Calculations on the Cr(110)/YF₃(111) interface with r²SCAN+rVV10 yield a separation between the metal and substrate slabs of 1.89 Å.